Calculated properties

BaZrMoN4 (space group P21/m) by r2SCAN => electron m* (∥ b) 0.80 mₑ, electron effective mass at 10° from [10−1] 1.3 mₑ, electron effective mass at 5° from [101] 4.9 mₑ